First-principles data

| Formula | Space group | System | Theory | Result | experimental value |
|---|---|---|---|---|---|
| CsLi2Al3O6 | P21/m, No. 11 | no spin | DFT-r2SCAN | calculated direct gap Eg^dir 1.70 eV | - |
| sodium tetrasilicate | P-1, No. 2 | - | DFT-HSE06 | calculated direct gap Eg^dir 6.37 eV | - |
| SnSbSe2I | P321, No. 150 | - | DFT-HSE06 | calculated direct gap Eg^dir 1.13 eV | - |
| LiBaSb | P63/mmc | - | DFT-HSE06 | calculated direct gap Eg^dir 1.45 eV | - |
| Ca2Mg(CN2)3 | R-3c, No. 167 | - | DFT-HSE06 | calculated direct gap Eg^dir 4.96 eV | - |
| Ca3CrN3 | Cmcm, No. 63 | - | DFT-HSE06 | calculated direct gap Eg^dir 1.71 eV | - |
| KSnP | P63mc, No. 186 | - | DFT-HSE06 | calculated direct gap Eg^dir 1.53 eV | - |
| Zn2PBr | Pna21 | - | DFT-HSE06 | calculated direct gap Eg^dir 2.80 eV; calculated band-gap energy (incl. SOC) 2.77 eV; ρ_calc 4.15 g/cc; formation energy ΔEcp relative to the most competing phases 4 meV per atom | - |
| Mg2GeO4 | Fd-3m | - | DFT-HSE06 | calculated direct gap Eg^dir 5.22 eV; calculated band-gap energy (incl. SOC) 5.21 eV | Mg2GeO4 (spinel, Fd-3m): optical gap = 5.1 eV (film, spectroscopic ellipsometry) |
| Mg3ZnSe4 | P-43m, No. 215 | - | DFT-HSE06 | calculated direct gap Eg^dir 3.25 eV; calculated band-gap energy (incl. SOC) 3.11 eV | - |
| Ca2TaSbO7 | Imma | - | DFT-HSE06 | calculated direct gap Eg^dir 3.02 eV | - |
| CdAlAsTe | Pmn21, No. 31 | - | DFT-HSE06 | calculated direct gap Eg^dir 1.66 eV; calculated band-gap energy (incl. SOC) 1.52 eV | - |